First-principles data

Na5Y4Si4O16F (I-4) by HSE06 hybrid DFT => calculated energy band gap 6.70 eV